{"compound": "fluorinated m-HfO2(-111), F areal density 18.3 × 10¹⁴ cm⁻²", "system": "reaction Hf(CH3COO)2* + 2 F* → Hf vacancy + HfF2(CH3COO)2(g) at a top Hf atom (originally bonded to already come out onto the surface, 6.3 Å from its site, and has 6 F), after surface restructuring, in a cell of 1.31 nm²", "method": "ωB97M-V//r2SCAN+rVV10", "remark": "not checked against measurements; crowded by its periodic images; the surface has many rebuilt forms, and lower ones may exist; the surface is metastable, as it has a lower form", "desorption energy of the volatile etch product [eV]": 3.88}